Simulation summary

Compound, Symmetry, System, Functional, Remark, Result
orthorhombic As2CdSr2, Cmc2_1, "neutral Cd vacancy, supercell size: 30 atoms, reference: pure elements", PET-OMat-S+D3(BJ) (machine-learned potential), -, formation energy 2.15 eV
tetragonal FeZn4Zr5, P4/mmm, -, DFT (PBEsol), -, volume 17.4 Å³ per atom
cubic AlCoRuTi (110), F-43m, 8.3 Å thick layer, r2SCAN meta-GGA, -, density of states within about 0.2 eV of the Fermi level 0.498 states/eV per atom
trigonal MgPb2SSe2, P3m1, "neutral Pb-on-S antisite, simulation box of 24 atoms", DFT-LDA, doubtful: the cell isn't fully relaxed, net spin moment of the cell 0.000 μB; largest spin moment on one atom 0.000 μB
MgAl2Se4, -, "In substituting for Al in a sheet, 1 in 8", SevenNet-0+D3(BJ) (machine-learned potential), -, substitution energy 0.85 eV
HfP2O6ClF, P3m1, -, rev-vdW-DF2, -, formation energy -2.67 eV per atom
TaWMo2N4, P-3m1, "neutral H interstitial, 32-atom cell", r2SCAN meta-GGA, -, density of states within about 0.4 eV of the Fermi level 0.337 states/eV per atom
Pb4SnSe5, C2/m, "neutral Se vacancy (site 2 of 3), 30-atom cell", HSE06 hybrid DFT, -, computed widest gap near the Fermi level 0.414 eV; computed gap between filled and empty levels 0.414 eV
tetragonal AlBaGaSe4, P4/nbm, -, DFT (PBEsol), -, bulk modulus 30 GPa
rhombohedral Ac2H4S, R-3m, "neutral Ac vacancy, supercell size: 49 atoms, reference: pure elements", DFT (PBEsol), doubtful, formation energy 8.23 eV
tetragonal FeMn3Ni2 (110), P4/mmm, 6.0 Å thick layer, DFT (PBEsol), doubtful, density of states within about 0.2 eV of the Fermi level 0.846 states/eV per atom; spin polarisation near the Fermi level 9.46 %; largest spin moment on one atom 3.632 μB
MnFe2CoNi2, P4mm, "(110) surface, 6.9 Å film", DFT (PBEsol), -, work function 4.70 eV
tetragonal Ga2PSb (110), I-42d, 16.3 Å thick layer, HISS, -, electron affinity 3.88 eV
Hf5MnRh4, P4/mmm, "(110) surface, 9.0 Å film", MACE-MPA-0 (machine-learned potential), -, surface energy 1.54 J/m²
tetragonal Nb2ScSi2, P4/mbm, -, SevenNet-l3i5 (machine-learned potential), -, shear modulus (Hill average) 78.86 GPa; Young's modulus (Hill average) 197.3 GPa; elastic constant C11 209.7 GPa; elastic constant C12 65.77 GPa; elastic constant C13 103.4 GPa; elastic constant C33 234.9 GPa
hexagonal Ge3Ta2Zr3, P6_3/mcm, "neutral Ta vacancy, simulation box of 32 atoms", DFT (PBEsol), -, density of states within about 0.4 eV of the Fermi level 0.558 states/eV per atom
orthorhombic Co3Ge4RuSr2, C222, "substitutional Pb on the Ge site (next to 4 Co), 1 of 12 replaced", r2SCAN meta-GGA, -, lattice constant a 5.804 Å; lattice constant b 5.808 Å; lattice constant c 10.88 Å; mean distance from the doped site to its 4 nearest neighbours 2.558 Å; change in volume per atom 2.364 %
In5N2As2Sb, Cm, -, SOGGA, doubtful: it includes the strain energy of another functional's geometry, formation energy 0.09 eV per atom
LaRu2SiP, Fmm2, -, r2SCAN meta-GGA, -, lattice constant a 5.869 Å; lattice constant b 5.870 Å; lattice constant c 10.11 Å; density 7.628 g/cm³; mean distance to the nearest neighbour 2.526 Å; mean distance from Ru to its 4 nearest neighbours 2.359 Å
In7AlP4As4, Cm, "Se substituting for P (site 2 of 4), 1 in 12", HSE06 hybrid DFT, doubtful: it includes the strain energy of another functional's geometry, substitution energy 0.41 eV
CaMg2PBi, P3m1, "(11-20) surface, 6.7 Å film", HSE06 hybrid DFT, -, surface energy 0.69 J/m²
Zr2ZnAl, I4/mmm, "(100) surface, 10.7 Å film", TASK, -, density of states within about 0.2 eV of the Fermi level 0.820 states/eV per atom
orthorhombic As2Ga2InSb (100), Imm2, 6.3 Å thick layer, HSE06 hybrid DFT, -, computed band gap 0.75 eV
monoclinic Mo2Pt5Rh2 (100), C2/m, 12.4 Å thick layer, HSE06 hybrid DFT, -, computed band gap 0.00 eV